{"compound": "bare monoclinic HfO2(001)", "system": "ordered monolayer of the thiol C12H26S (R-SH → RS* + H*, R = dodecyl, H* on a surface anion), 2.53 molecules per nm², 2 per cell", "method": "BEEF-vdW on rev-vdW-DF2 geometries", "remark": "this kind of calculation missed its lab check; such changes were mostly too negative; includes a rearrangement of the surface", "change in work function on coating (the step in the vacuum level, with no band bending) [eV]": -0.68}
{"compound": "bare (0001) surface of α-Al₂O₃", "system": "ordered monolayer of the sulfonic acid C8H18O3S (R-SO3H → RSO3* + H*, R = octyl, H* on a surface anion), molecules packed at 3.41 per nm², 2 to a cell", "method": "BEEF-vdW on rev-vdW-DF2 geometries", "remark": "this kind of calculation missed its lab check; such changes were mostly too negative", "change in work function on coating (the step in the vacuum level, with no band bending) [eV]": 0.04}
{"compound": "bare Cu(100)", "system": "ordered monolayer of the phosphonic acid C4H11O3P (R-PO(OH)2 → RPO3H* + ½ H2, R = butyl), 5.26 molecules per nm², 2 per cell", "method": "optB88-vdW on rev-vdW-DF2 geometries", "remark": "this kind of calculation missed its lab check; such changes were mostly too negative; noisy by about 0.05 eV; a proton has passed between the heads, so the equation gives their average form", "change in work function on coating [eV]": -0.83}
{"compound": "Ru(0001) (clean surface)", "system": "ordered monolayer of the carboxylic acid C11H5F17O2 (R-COOH → RCOO* + ½ H2, R = 1H,1H,2H,2H-perfluorodecyl), molecules packed at 3.17 per nm², 2 to a cell", "method": "r2SCAN+rVV10 on rev-vdW-DF2 geometries", "remark": "this kind of calculation missed its lab check; such changes were mostly too negative", "change in work function on coating [eV]": -0.07}
{"compound": "Mo(110) (clean surface)", "system": "ordered monolayer of the sulfonic acid C8H18O3S (R-SO3H → RSO3* + ½ H2, R = octyl), molecules packed at 4.77 per nm², 1 to a cell", "method": "optB88-vdW on rev-vdW-DF2 geometries", "remark": "this kind of calculation missed its lab check; such changes were mostly too negative; noisy by about 0.05 eV", "change in work function on coating [eV]": -3.06}
{"compound": "TiO₂(101) (anatase, clean surface)", "system": "ordered monolayer of the phosphonic acid C2H7O3P (R-PO(OH)2 → RPO3H* + H*, R = ethyl, H* on a surface anion), molecules packed at 3.45 per nm², 2 to a cell", "method": "optB88-vdW on rev-vdW-DF2 geometries", "remark": "this kind of calculation missed its lab check; such changes were mostly too negative", "change in work function on coating (the step in the vacuum level, with no band bending) [eV]": -1.52}
{"compound": "β-Si₃N₄(0001) with surface densities of 6.0 nm⁻² for OH and 6.0 nm⁻² for NH", "system": "ordered monolayer of the silanetriol C4H12O3Si (O-H* + R-Si(OH)3 → O-Si(OH)2R* + H2O, R = butyl), molecules packed at 4 per nm², 2 to a cell", "method": "optB88-vdW on rev-vdW-DF2 geometries", "remark": "this kind of calculation missed its lab check; such changes were mostly too negative; the silanes aren't cross-linked", "change in work function on coating (the step in the vacuum level, with no band bending) [eV]": -1.65}
{"compound": "W(110) (clean surface)", "system": "ordered monolayer of the alkyne C6H10 (R-C≡CH → RCC* + ½ H2, R = butyl), molecules packed at 4.72 per nm², 1 to a cell", "method": "r2SCAN+rVV10 on rev-vdW-DF2 geometries", "remark": "this kind of calculation missed its lab check; such changes were mostly too negative", "change in work function on coating [eV]": -1.25}
{"compound": "bare Cu₂O(111) surface", "system": "ordered monolayer of the sulfonic acid C18H38O3S (R-SO3H → RSO3* + H*, R = octadecyl, H* on a surface anion), molecules packed at 3.23 per nm², 1 to a cell", "method": "BEEF-vdW on rev-vdW-DF2 geometries", "remark": "this kind of calculation missed its lab check; such changes were mostly too negative; a non-stoichiometric surface may be more stable; includes a rearrangement of the surface", "change in work function on coating (the step in the vacuum level, with no band bending) [eV]": -0.74}